DFT results

amorphous indium-zinc oxide (2:1 In:Zn), O atom (bonded to 3 In and 1 Zn; 3.29 Å from the defect) at an O vacancy with one H 2.8 Å away (charge -1; as H on metal; the missing O was bonded to 3 In; the metals nearest to the vacant site are In at 1.4 Å, Zn at 2.0 Å, Zn at 2.4 Å, In at 2.5 Å and Zn at 3.2 Å) / HSE06 on r²SCAN geometries (remark: such values missed their lab check; a learned potential made the glass; the structure isn't a minimum in HSE06; it may ionize in a larger cell; metals trap two of the electrons, and in HSE06 such forms are almost never as stable as charge +1) / ¹⁷O quadrupole coupling constant (C_Q): -2.62 MHz